AgAl2NbCo8 [P3m1]; PET-OMat-S (machine-learned potential) (remark: without LO-TO splitting); top zone-centre optical mode: 369 cm⁻¹
WMoS2Se2, 2D sheet, -0.8% biaxial strain in its plane; GFN1-xTB (tight binding); strain energy: 1.399 meV atom⁻¹; mean in-plane 2D stress (positive = tensile): -0.934 N/m
Ga4TeSe2S [P3m1]; GW (G0W0 from PBEsol); theoretical direct band gap: 1.250 eV
CrFeB4 [P-6m2], -2% uniaxial strain along [1-100]; PBEsol; volume: 8 Å3/atom
CdNdPd [P-62m]; PBEsol; volume: 22 Å3/atom
InGa2AlO6 [Cm], -0.8% biaxial strain in the (001) plane; PBEsol; electron band mass: 0.26 mₑ
titanium monosilicide [Cmmm], +3% biaxial strain in the (001) plane; r2SCAN; density of states within about 0.2 eV of the Fermi energy: 0.552 states/eV per atom; strain energy: 17.37 meV atom⁻¹; average in-plane normal stress (+ tensile, − compressive): 5.959 GPa
SrBaZr2O6 [I-42m]; PBE; volume: 15 Å3/atom